Calculated properties

According to DFT (PBEsol), the (100) face of tetragonal LaRh$_{2}$B$_{2}$C [I4/mmm, No. 139] (3.9 Å thick film) has a surface energy per unit area of 1.98 J/m2.

According to DFT (PBEsol), Li2AgSn [F-43m] (remark: doubtful: it includes the strain energy of another functional's geometry) has an E$_{f}$ of -0.40 eV atom⁻¹.

At the SCAN level, a 2D sheet of AlGa$_{3}$Te$_{4}$ shows an electron affinity of 3.90 eV.

According to DFT (PBE), the (111) surface of W [Im-3m] (4.6 Å film) has a work function of 3.98 eV. As measured, the (111) surface of W (Im-3m) has a work function of 4.37 eV (bcc, single crystal, (111) face).

According to PET-OMat-S (machine-learned potential), the (010) face of orthorhombic PdPt$_{5}$Ge$_{3}$ [Amm2, No. 38] (17.6 Å thick film) has a surface energy per unit area of 1.17 J/m2.

According to DFT (PBE), the (0001) surface of Ir2Ni [P-3m1] (6.4 Å film) has a mean nearest-neighbour (NN) spacing of 2.571 Å, a distance between the top and bottom atomic planes of the slab of 4.090 Å and a shortest interatomic distance of 2.571 Å.

According to DFT (PBEsol), the (10$\bar{1}$0) face of hexagonal cobalt(II) selenide [P6$_{3}$/mmc, No. 194] (6.2 Å thick film) has a D(E) averaged from about 0.2 eV below to about 0.2 eV above E$_{F}$ of 1.003 states/eV per atom.

At the PET-OMat-S (machine-learned potential) level, Mn substituting for Fe (Mn$_{\mathrm{Fe}}$) in full-Heusler Co$_{2}$FeSi (1-in-8 replacement) shows a substitutional energy of -0.38 eV.